DFT results

Calculations on Al$_2$O$_3$ (R-3c) (corundum phase) with r²SCAN yield a Bader charge of Al (on the site beside 6 O) of 2.52 e and a Bader charge of O (on the site beside 4 Al) of -1.68 e.